| Crystal | Space group | System | Method | Remark | Result |
|---|---|---|---|---|---|
| (110) surface of molybdenum with a 2×1 superstructure of oxygen in threefold hollows at half-monolayer coverage | - | surface Mo atom (bonded to 2 O and 10 Mo, and to F of the adsorbate; 1.1 Å below the adsorbate-free surface's top heavy atom) beside reacted SiF4 (split into F3Si (on O) and F (on Mo)), coverage 0.89 per nm² | r2SCAN ΔSCF on r2SCAN+rVV10 geometries | its lab check passed, but had no case like this; other products may be lower | Mo 3d5/2 binding energy (referenced to the Fermi level, calibrated to one measured line) 228.36 eV; XPS chemical shift of Mo 3d5/2 from the substrate component 0.47 eV; initial-state component of the Mo 3d5/2 binding energy shift with respect to the substrate line 0.59 eV; Mo 3d5/2 XPS shift due to final-state effects, measured from the substrate's own peak -0.12 eV |
| gas-phase reaction PbCl4 → PbCl3 + Cl | - | - | a collision-limit estimate on r2SCAN-D4//PBE0-D3(BJ) | not checked against measurements | log10(k∞,max/s⁻¹) at 200 °C -8.6; log10(k∞,max/s⁻¹) at 300 °C -4.0; log10(k∞,max/s⁻¹) at 400 °C -0.8 |
| HfSiO4 | I41/amd | vacancy of Si next to interstitial H, charge -3, C1 but nearly Cs symmetry, local vibrational mode: the only one, mainly a stretch of O-H | r2SCAN | - | mode kinetic energy fraction on the defect H 0.94; squared amplitude of the normalised mass-weighted eigenvector on one O atom at a distance of 0.98 Å from the defect H 0.06; angle of the mode eigenvector to the crystallographic c axis at the defect's hydrogen atom 31 ° |
| initially bare Si0.5Ge0.5(100), with buckled dimers (p(2×2)), after adsorbing 13.1 F per nm² | - | removal of one surface atom as GeF(g), 1.23 nm² cell | r2SCAN+rVV10 | not checked against measurements; a rebuilt layer, which a real surface needn't reach; an upper bound; one random arrangement of the alloy | lowest-energy removal cost among the sites examined, any ligands taken off the surface 3.80 eV |
| a single Cu adatom on one layer of pseudomorphic Ru on Rh(111) | - | - | r2SCAN+rVV10 | not checked against measurements; the program warned about an electronic state; the slab's magnetism may be an artefact; the added element's arrangement is assumed | lowest-barrier direction's hop activation energy 0.120 eV |
| amorphous HfO2 with 6.7 OH per nm² | - | reaction EtSH → SEt* + H* (by S-H scission; EtSH = ethanethiol), 1.19 nm² cell | r2SCAN+rVV10 | this method missed its lab check on barriers; one patch of a glass that a learned potential made; other bonds change too | E_TS − E_IS, with the adsorbed state as initial state (IS) 0.37 eV; transition-state level, with the zero of energy at the separated reactants -0.59 eV |
| bare TiN(100) | - | full inhibitor layer of trimethoxy(phenyl)silane (bound by SiPh(OMe)3 → SiC8H11O2* + CH3O*), 1.78 nm² cell, 1.1 molecules per nm² | optB88-vdW//r2SCAN+rVV10 | r2SCAN+rVV10 missed its lab check on layers' densities and losses; the full layer's count is a toss-up | mean reaction energy, ΔE_rxn, per molecule -2.08 eV; reaction energy for re-adsorption of the most weakly bound molecule -2.25 eV |
| amorphous SiO2 film surface with an areal OH density of 4.1/nm² | - | reaction O-H* + Ru(tmm)(CO)3 → O-Ru(CO)3(tmm·H)* (Ru(tmm)(CO)3 = tricarbonyl(trimethylenemethane)ruthenium) at a full inhibitor layer of butanoic acid (bound by nPrCOOH + OH* → C4H7O2* + H2O; 3.4 per nm²), less one molecule per cell,, 1.45 nm² cell | HSE06-D3(BJ)//r2SCAN+rVV10 | not checked against measurements; an unconfirmed saddle; one patch of a glass that a learned potential made; the slab has a lower form | transition-state level, with the zero of energy at the separated reactants 0.42 eV; E_TS − E_IS, with the adsorbed state as initial state (IS) 1.04 eV; inhibitor-induced shift in transition-state energy (inhibited minus uninhibited surface, each at its best site) 0.30 eV |